First-principles data

formula  system  method  remark  result
Cl/Si(001)-(2×1)  reaction GeH4(g) + Cl* → H* + GeH3Cl(g) (exchange with a surface group; the two bonds swap partners) at a surface Si atom, 2.36 nm² surface cell  rev-vdW-DF2//r²SCAN+rVV10  not checked against measurements  E_ads before reaction (negative = bound) -0.11 eV; overall reaction energy, from separated reactants to separated products 0.24 eV; reaction energy from separated reactants to adsorbed products, before desorption 0.27 eV; desorption energy of the gaseous product -0.03 eV
α-cristobalite SiO2(101) with 4.9 F per nm²  etch step (*O)2SiF2 + CF4(g) → (*O)SiF3 + *OCF3 (CF4 breaking the Si-O back bond; once the site has reacted with 1 HF), 1.63 nm² cell  HSE06-D3(BJ)//r²SCAN+rVV10 with a ωB97M-V cluster correction  not checked against measurements  adsorption energy E_ads before reaction (negative = exothermic) -0.17 eV; product energy minus the sum of the isolated reactant energies 0.65 eV